Computed values

- MnCuAs (copper manganese arsenide) (Pnma), C interstitial defect: r²SCAN partial atomic volume of a single added C atom 14.3 Å³, difference in total cell magnetic moment (with minus without one interstitial C atom) 0.29 μB
- Nb2O3 (niobium(III) oxide) (C2/c), C interstitial defect: r²SCAN partial atomic volume of a single added C atom 8.8 Å³, difference in total cell magnetic moment (with minus without one interstitial C atom) 0.00 μB
- AlTa2O6 (P4_2/mnm), C interstitial defect: r²SCAN partial atomic volume of a single added C atom 4.7 Å³, difference in total cell magnetic moment (with minus without one interstitial C atom) 0.00 μB
- ScIrO4 (P2_1/c), C interstitial defect: r²SCAN partial atomic volume of a single added C atom 10.8 Å³, difference in total cell magnetic moment (with minus without one interstitial C atom) 2 μB
- Hf2ZrN2 (R-3m), C interstitial defect: r²SCAN (remark: with one N atom pushed out of its site) partial atomic volume of a single added C atom 1.9 Å³
- Y3IrO (Cmcm), C interstitial defect: r²SCAN partial atomic volume of a single added C atom 8.1 Å³, difference in total cell magnetic moment (with minus without one interstitial C atom) 0.00 μB
- CoP3 (Im-3), interstitial C: r²SCAN partial atomic volume of a single added C atom 7.1 Å³, difference in total cell magnetic moment (with minus without one interstitial C atom) 0.00 μB
- MoN2 (molybdenum dinitride) (P-6m2), C interstitial defect: r²SCAN partial atomic volume of a single added C atom 11.2 Å³, difference in total cell magnetic moment (with minus without one interstitial C atom) 0.00 μB
- orthorhombic MgSiN2 (Pna21), interstitial C: r²SCAN partial atomic volume of a single added C atom 14.3 Å³, difference in total cell magnetic moment (with minus without one interstitial C atom) 0.00 μB
- BaGdO2 (R-3m), C interstitial defect: r²SCAN (remark: with one O atom pushed out of its site) partial atomic volume of a single added C atom 15.5 Å³
- Sr3W2O9 (C2/c), C interstitial defect: r²SCAN partial atomic volume of a single added C atom 21.3 Å³, difference in total cell magnetic moment (with minus without one interstitial C atom) 2 μB
- CrN2 (chromium dinitride) (P6_3/mmc), C interstitial defect: r²SCAN partial atomic volume of a single added C atom 13.0 Å³, difference in total cell magnetic moment (with minus without one interstitial C atom) 2 μB